Formula	Space group	lab value	Method	Theoretical energy band gap [eV]
Ba2HfP2N6	#166	-	HSE06	2.3
C5H9NS2	#2	-	HSE06	4.1
NiU3O10	P-1	-	HSE06	3.4
Li8OBr3Cl3	R-3m	-	HSE06	5.5
K3LiCd2H8	#164	-	HSE06	4.8
beta-magnesium dichloride	#164	MgCl2 (R-3m): band gap = 9.2 eV	HSE06	7.0
C18H14N4O2S	P-1	-	HSE06	2.3
CrCoRuGa	#216	-	HSE06	0.2